Calculated properties

MoOCl on β-Mo2N(001) with both Mo and N atoms in the terminating layer by detailed balance with unit sticking on r2SCAN+rVV10//rev-vdW-DF2 (remark: the same calculation in rev-vdW-DF2 missed its lab check on binding energies) -> log10 k_des (s⁻¹) at 200 °C -43.3, log10 k_des (s⁻¹) at 300 °C -32.5, log10 k_des (s⁻¹) at 400 °C -24.9
aqueous cleavage of the Ga-O bond of Ga(OH)2(H2O)-OZn(OH)(H2O)2 (a cluster model of an oxide of In, Ga, Zn or Sn, such as IGZO or ITO) by oxalic acid, microsolvated by 3 extra waters, 1 mol/L etchant, metal binds the entering ligand first by PBE0-D3(BJ)/SMD//B3LYP-D4 (remark: this method missed its lab check; no saddle was found, so a constrained structure stands in for it; includes the metal's uptake of water; the metal may hold too few waters; forms with a further bridge, which can be much lower, were left out) -> ΔG of TS2 vs. separated reactants (Ga–O formation, 25 °C) -45.2 kJ mol⁻¹, ΔG(isolated reactants → Ga–O cleavage TS4) at 25 °C -35.4 kJ mol⁻¹
gas-phase dissociative ionization e⁻ + Y(vinyl)Cl2 → Y(vinyl)Cl⁺ + Cl + 2 e⁻ by PBE0-D3(BJ)//ωB97X-D3(BJ) (remark: not checked against measurements) -> reaction threshold energy from thermochemistry at 0 K 11.23 eV
interstitial H near the interface of amorphous HfO2 on amorphous InGaZn4O7, 3.4 Å into the amorphous InGaZn4O7 from interface 1, bonded to 1 O at charge +1, bonded to 2 Zn at charge -1 by r2SCAN (remark: one site in one model; a charge may be bound only by the small cell; the same calculation in HSE06 missed its lab check) -> disproportionation energy U_eff for 2 D^q → D^(q+1) + D^(q−1), q = 0 -3.54 eV
perovskite superlattice with SrTiO3 and BaZrO3 layered parallel to the (001) plane, 1 and 1 cation planes in turn, stress-free, space group Pc, pseudocubic axes a ≤ b by PBEsol (remark: not checked against measurements) -> unit-cell dimension a 4.056 angstrom, cell length b 4.056 angstrom, lattice parameter c 4.034 angstrom, cell volume divided by the number of formula units 66.37 Å^3, mean octahedron–anion–octahedron bond angle 166.3 °, largest cell-angle deviation Δθ_max from 90° 0.3 °
a-Al2O3 (7.2 OH/nm²), F atom (bonded to Al of the surface; accepting an H bond from O; one of 2 alike) of reacted ClF3 (split into ClFO (with O from the slab, with no bond to the surface) and 2 × F (on Al)), areal coverage of 0.90 per square nanometer by r2SCAN+rVV10 (remark: one small patch, and a learned potential made the glass; the surface is metastable, as it has a lower form; other products may be lower) -> interatomic distance of the F-Al bond (adsorbate to substrate) 1.87 angstrom, d(H···A) of the H-bond accepted from O 2.11 angstrom, height above the topmost non-hydrogen atom of the adsorbate-free surface -1.7 angstrom
aqueous cleavage of the Si-C bond of Si(OH)3-CH2SiH3 (a cluster model of SiC or SiCO) by two HF, 3 further explicit waters, etchant at 1 mol/L, its parts already together, an alternative to the lowest path found, dissociative path by ωB97M-V/SMD//B3LYP-D4 (remark: this method missed its lab check; rough, as a constrained structure stands in for a saddle) -> ΔG‡(25 °C, largest rise from reactants or any earlier minimum) 168.9 kJ mol⁻¹
Si2N2O (amorphous), reaction Si-N + HBr → Si-Br + H-N of one molecule with one Si-N bond, at one 1.87 Å bond picked for a low product, with the attacked Si bonded to 1 O and 3 N, and the leaving N to 3 Si at angles of 89° and 153° to the bond, with the molecule beside it, before it reacts by r2SCAN+rVV10 (remark: a learned potential made the glass) -> d(Si–N) between the attacked and leaving atoms 1.88 angstrom, Si···Br separation of the attacked centre and the guest molecule's Br 3.73 angstrom, interatomic distance between the reacting molecule's Br and the migrating H 1.43 angstrom, distance d(N–H) between the leaving and transferred atoms 3.64 angstrom
amorphous HfO2 with 6.7 F per nm², reaction Hf* + 4 F* + 4 Hhfac(g) → Hf vacancy + Hf(hfac)4(g) + 4 HF(g) at a top Hf atom (originally bonded to 5 F and 1 O), 1.19 nm² cell by rev-vdW-DF2//r2SCAN+rVV10 (remark: r2SCAN+rVV10 missed its lab check on which materials etch; one patch of a glass that a learned potential made; the surface is metastable, as it has a lower form) -> total reaction energy per atom removed 3.11 eV
reaction 15 Ni2Si(s) + Ni(iPr-amd)2(g) → Ni31Si12(s) + Si3N4(s) + 15/2 C(s) + 17/2 CH4(g), iPr-amd: N,N'-diisopropylacetamidinate by rev-vdW-DF2 (remark: this method missed its lab check, putting depositions too far uphill) -> electronic contribution to the reaction energy -9.05 eV, Gibbs free energy change at 200 °C for gaseous reactants and products each at 1 bar -14.15 eV, Gibbs free energy change at 300 °C for gaseous reactants and products each at 1 bar -15.05 eV, Gibbs free energy change at 400 °C for gaseous reactants and products each at 1 bar -15.93 eV
low-density amorphous InGaZnO4 (4.75 g/cm³), O atom (of a hydroxyl; neighbours Zn at 2.00 Å (which has 3 O), In at 2.20 Å (5 O), In at 2.36 Å (6 O); H at 0.966 Å; 0.97 Å from the defect) at interstitial H (charge -1; as a hydroxyl; nearest metals Zn at 2.4 Å, In at 2.7 Å, In at 2.8 Å, Zn at 2.9 Å and In at 2.9 Å) by LAK on r2SCAN geometries (remark: such values missed their lab check; a learned potential made the glass; metals trap two of the electrons, and in HSE06 such forms are almost never as stable as charge +1; includes a lasting rearrangement of the glass) -> nuclear quadrupole coupling constant C_Q of ¹⁷O -6.71 MHz, EFG tensor asymmetry 0.25
interstitially incorporated Mo in amorphous SiO2, q = 0, mean over supercells by r2SCAN (remark: a learned potential made the glass) -> Mo Bader charge, initial configuration of migration 1.01 e, total magnetic moment in the initial state of migration 4 Bohr magnetons, distance from Mo to its nearest atom at the start of migration 1.97 angstrom, strain energy of the glass in the initial state of migration 5.77 eV